Task: estimate the LAK on r2SCAN geometries result for an O atom (bonded to 2 In and 1 Ga; 3.91 Å from the defect) at an O vacancy holding two H (charge 0; as two H on metals; the missing O was bonded to 2 In, 1 Ga and 1 Zn; nearest metals Ga at 2.1 Å, In at 2.2 Å, Zn at 2.3 Å, In at 2.5 Å and Zn at 3.2 Å) in amorphous form of InGaZnO4 (remark: such values missed their lab check; a learned potential made the glass; the sign means little, as η is near 1).
Answer: quadrupole coupling C_Q of ¹⁷O 3.49 MHz